Calculated properties

Formula, Space group, Theory, Result
La2Ag2O2SeS, P4mm, DFT (r2SCAN), m_h (∥ ab) 0.62 m_e; m_h* (∥ c) 1.5 m_e
Ge2OBr2, C2/m, r2SCAN+rVV10, energy separation ΔE to the next valence band 0.36 eV
IrMn2Si, "I-4m2, No. 119", DFT (r2SCAN), "plasma frequency 2.21 eV; v_F,rms 2.31 ×10⁵ m/s; product of resistivity and mean free path 25.0 ×10⁻¹⁶ Ω m²; minimum plasma energy ħω_p 2.09 eV; highest plasma frequency ω_p in any direction 2.27 eV; ρλ product along the best axis 22.9 ×10⁻¹⁶ Ω m²"
CsNH2SO3, Pnma, DFT (r2SCAN), N–H nearest-neighbor distance 1.02 Å; S–O nearest-neighbor distance 1.46 Å; Cs–O nearest-neighbor distance 3.06 Å
BrCl4NaU, "C2/m, No. 12", hybrid DFT (HSE06), theoretical lowest direct bandgap 3.13 eV
HfIr2Cu, P4/mmm, DFT (r2SCAN), mean Hf Bader volume 11.3 Å³; mean Ir Bader volume 18.4 Å³; mean Cu Bader volume 11.2 Å³
double perovskite IrLiO6Sm2, -, DFT (r2SCAN), electron effective mass in a direction tilted 11 degrees from the perpendicular to the ab plane 2.6 m_e; effective electron mass at 11° to the a direction 7.6 m_e; m_e*[010] 15 m_e
Cs2Rb2PuO6, C2/m, DFT (r2SCAN), conduction-band density-of-states effective mass 42 m_e; effective density of states at the conduction band edge at room temperature 6.8e+21 cm^-3; E_CB2 − E_CB1 1.09 eV; effective hole mass 4.0 m_e; DOS effective mass m*_DOS (holes) 8.2 m_e; effective valence band density of states (300 K) 5.9e+20 cm^-3
Ga2Nb3, "P4/mbm, No. 127", DFT (r2SCAN), EFG tensor eigenvalue V_zz for Ga -3.00 ×10²¹ V/m²; asymmetry parameter of the electric field gradient at Ga 0.31; magnitude of C_Q(Ga) 12.4 MHz; Ga NQR frequency ν_NQR (highest line) 6.31 MHz
vanadium(II) oxide, "Pmmn, No. 59", r2SCAN+U, elastic stiffness C11 377 GPa; elastic stiffness C12 49.5 GPa; elastic stiffness C13 178 GPa; elastic stiffness C22 418 GPa; elastic stiffness C23 46.1 GPa; elastic stiffness C33 288 GPa
TiAg3Zn4, P4/mmm, DFT (r2SCAN), G 40.9 GPa; Young's modulus 109 GPa; Poisson ratio 0.33; density ρ 8.47 g/cm³; bulk modulus B 109 GPa; universal anisotropy factor A_U 1.5
Ge2In3Ni5, "Cmcm, No. 63", DFT (r2SCAN), formation energy -0.2 eV atom⁻¹
As2FeU, "P4/nmm, No. 129", DFT (r2SCAN), density ρ 9.78 g/cm³
La2Pt9Ga, Cmmm, DFT (r2SCAN), Pt–Ga nearest-neighbor distance 2.64 Å; smallest platinum–platinum separation d_min 2.67 Å; La–Pt nearest-neighbor distance 3.08 Å
Gd4O12Zr3, "P-1, No. 2", DFT (r2SCAN), theoretical a_V (lowest direct gap) 0.91 eV; log-log slope of magnetic moment versus volume 0.02; bulk modulus B 164 GPa
CdGaPS, R3m, GW (G0W0 from r2SCAN), theoretical E_g 2.3 eV
AgAuCuPd, "P4mm, No. 99", DFT (r2SCAN), mean Bader effective charge Q_B of Pd -0.22 e; mean Bader effective charge Q_B of Cu 0.32 e; mean Bader effective charge Q_B of Ag 0.16 e; mean Bader effective charge Q_B of Au -0.26 e
Ba2Se2SiTe2, "P2_1/m, No. 11", r2SCAN+rVV10, bulk modulus B 30 GPa
Ba2CeNpO6, "Fm-3m, No. 225", r2SCAN+U, onset of opposite-spin states below the top of the valence band 1.74 eV; spin splitting between the conduction band edges 0.00 eV
Am5CmN6, "C2/m, No. 12", DFT (r2SCAN), SOC-corrected formation energy -1.441 eV atom⁻¹; density of states at the Fermi level with spin-orbit coupling 1.14 per eV per atom
GaPt2, "Pnma, No. 62", DFT (r2SCAN), Pt–Ga nearest-neighbor distance 2.55 Å
Na3PaS8Y3, "R-3m, No. 166", r2SCAN shifted to the HSE06 gap, refractive index for 589 nm light polarised normal to the c axis 2.22; refractive index n in the crystallographic c direction at λ = 589 nm 2.10
AsFeO6Ti, "P-31c, No. 163", r2SCAN+U, "As 4p orbital occupancy per atom 1.1; arsenic 4p band centre (filled states only, valence band top at zero) -5.56 eV; O 2p orbital occupancy per atom 5.0; oxygen 2p band centre (filled states only, valence band top at zero) -2.69 eV"
La2SnZn, "P2_1/m, No. 11", DFT (r2SCAN), La 5d orbital occupancy per atom 2.2; occupied La 5d band center relative to the Fermi level -1.40 eV; La 4f orbital occupancy per atom 0.1; occupied La 4f band center relative to the Fermi level -1.06 eV; Zn 3d orbital occupancy per atom 9.9; occupied Zn 3d band center relative to the Fermi level -7.12 eV
Br6Cs2NaZr, "Fm-3m, No. 225", r2SCAN+rVV10, formation energy relative to the convex hull 31 meV per atom; cohesion energy 3.59 eV atom⁻¹; density ρ 4.21 g/cm³
NiFeTe, P-3m1, r2SCAN+rVV10, density of states at the Fermi level with spin-orbit coupling 0.51 per eV per atom
gallium(III) selenate, "R-3, No. 148", DFT (r2SCAN), conduction-band effective mass 0.53 m_e
InSc2Ti, "Cmcm, No. 63", DFT (r2SCAN), largest spin magnetic moment in an atom-centered sphere 1.74 μ_B
IrSeTe, "P3m1, No. 156", r2SCAN+rVV10, absorptive part of the interband relative permittivity at 0.5 eV 32; absorptive part of the interband relative permittivity at 0.75 eV 30; absorptive part of the interband relative permittivity at 1 eV 38; absorptive part of the interband relative permittivity at 1.25 eV 22; absorptive part of the interband relative permittivity at 1.5 eV 11; absorptive part of the interband relative permittivity at 2 eV 8.1
AlF6GaZn, "P312, No. 149", DFT (r2SCAN), magnitude of C_Q(Ga) 4.74 MHz; Ga NQR frequency ν_NQR (highest line) 2.37 MHz; EFG tensor eigenvalue V_zz for Al 0.177 ×10²¹ V/m²; asymmetry parameter of the electric field gradient at Al 0.00; magnitude of C_Q(Al) 0.627 MHz; Al NQR frequency ν_NQR (highest line) 0.188 MHz
Ta3W2Mo4, P-3m1, DFT (r2SCAN), theoretical E_g 0.0 eV
Ag3NiY2, "Pmm2, No. 25", DFT (r2SCAN), absorptive part of the interband relative permittivity at 3 eV 6.9; absorptive part of the interband relative permittivity at 5 eV 4.4